Formula; Space group; Case; Theory; Remark; Surface energy [J/m²]; experiment
BaHfTe3; Pnma; (100) surface, 12.0 Å film; GGA-PBEsol; -; 0.4; -
(10-10) ZrTi2N3 surface; #164; 8.0 Å slab; PET-OMat-S (machine-learned potential); -; 2.4; -
(11-20) Si2CGe surface; #156; 6.9 Å slab; PET-MAD-S 1.6 (machine-learned potential); -; 0.5; -
(111) Ru2P surface; #225; 9.5 Å slab; r2SCAN+rVV10; doubtful: it includes the strain energy of another functional's geometry; 2.2; -
(010) AgInSn surface; #38; 3.5 Å slab; GGA-PBE; doubtful: it includes the strain energy of another functional's geometry; 0.4; -
Sc5InN6; C2/m; (100) surface, 4.8 Å film; PET-OMat-S (machine-learned potential); -; 2.8; -
(001) rock-salt YSb surface; #225; 9.3 Å slab; revPBE; doubtful: it includes the strain energy of another functional's geometry; 0.5; -
(110) Zn3SO2 surface; #36; 10.2 Å slab; r²SCAN; -; 0.7; -
SiC; C2/m; (100) surface, 14.9 Å film; r²SCAN; -; 1.4; SiC (hexagonal, P63mc): mean surface energy 3 J/m²
(100) SrCu2O3 surface; #65; 9.8 Å slab; DFT-LDA; doubtful: it includes the strain energy of another functional's geometry; 1.2; -
(001) face-centered cubic Pb surface; -; 7.4 Å slab; GGA-PBEsol; -; 0.5; Pb (fcc, Fm-3m): mean surface energy 0.61 J/m² (value for 0 K)
(100) AgInBi surface; #44; 4.8 Å slab; r²SCAN; doubtful: it includes the strain energy of another functional's geometry; 0.4; -
(001) AgCuSn surface; #139; 6.6 Å slab; GGA-PBEsol; -; 0.8; -
(010) Ta4VC5 surface; #71; 4.4 Å slab; GGA-PBE; doubtful: it includes the strain energy of another functional's geometry; 1.7; -
(11-20) ferroelectric LiTaO3 surface; #161; 10.4 Å slab; SevenNet-l3i5 (machine-learned potential); -; 1.1; -
(010) Zr2NiZnAl2 surface; #12; 7.6 Å slab; GGA-PBEsol; -; 1.9; -
GaAl2NAs2; Imm2; (100) surface, 3.8 Å film; DFT-LDA; doubtful: it includes the strain energy of another functional's geometry; 0.6; -
Mo2Re; Fmmm; (001) surface, 6.6 Å film; GGA-PBE; -; 3.0; -
α-cristobalite-like CO2; P41212; (100) surface, 10.2 Å film; MACE-MPA-0 (machine-learned potential); -; -0.6; -
Pd4Se; P-421c; (001) surface, 5.6 Å film; GGA-PBE; doubtful: it includes the strain energy of another functional's geometry; 0.7; -
(111) cubic BaCl2 surface; #225; 16.7 Å slab; GGA-PBEsol; -; 0.2; -
(100) FeCoB2 surface; #31; 4.5 Å slab; GGA-PBEsol; -; 3.4; -
rock-salt TiN; Fm-3m; (001) surface, 16.8 Å film; MEAM (force field); -; 1.8; -
YB4; P4/mbm; (100) surface, 3.5 Å film; r²SCAN; doubtful: it includes the strain energy of another functional's geometry; 2.1; -